| formula | space group | case | functional | result |
|---|---|---|---|---|
| Ba2CaCuCr2F14 | C2/c | - | r²SCAN+U | electrons per atom (filled shells, Ba 5p) 6.0; band centre from the valence band top (filled shells, Ba 5p) -10.44 eV; electrons per atom (filled shells, Cu 3d) 9.1; band centre from the valence band top (filled shells, Cu 3d) -3.33 eV; electrons per atom (filled shells, Cr 3d) 3.9; band centre from the valence band top (filled shells, Cr 3d) -2.05 eV |
| Ta4Nb5Mo | P4/mmm | - | r²SCAN | mean Bader basin volume (Ta) 18.7 Å³; mean Bader basin volume (Nb) 16.8 Å³; mean Bader basin volume (Mo) 18.7 Å³ |
| cubic Ba$_2$GdPuO$_6$ | #225 | 155Gd Mössbauer effect | r²SCAN | isomer shift against a source in SmPd3 (Gd) 0.42 mm/s; quadrupole coupling (Gd) 0.00 mm/s |
| monoclinic Zr$_2$Ti$_4$Ga$_3$C$_3$ | #15 | - | r²SCAN | field gradient Vzz (Zr) 4.36 ×10²¹ V/m²; field gradient's asymmetry (Zr) 0.08; quadrupole coupling size (Zr) 18.6 MHz; highest NQR line (Zr) 5.56 MHz |
| orthorhombic KLiY$_2$O$_4$ | #63 | - | r²SCAN | electron mass (along a) 0.49 m_e; electron mass (along b) 0.98 m_e; electron mass (along c) 1.9 m_e |
| rhombohedral Rb$_4$La$_3$NpSe$_8$ | #166 | - | r²SCAN+rVV10 | magnetisation 0.088 T |
| hexagonal MgAu$_3$ | #194 | - | r²SCAN | resistivity times mean free path along worst axis 12.0 ×10⁻¹⁶ Ω m² |
| 2H-CuScO$_2$ | #194 | - | r²SCAN | mean electron effective mass 1.20 electron masses |